crystal; case; theory; calculated gap between the filled and empty levels at Γ [eV]
free-standing monolayer h-BN with a 21.8° tilt boundary of pentagons and heptagons, with N-N bonds; in a periodic sheet of 96 atoms; r2SCAN+rVV10; 3.36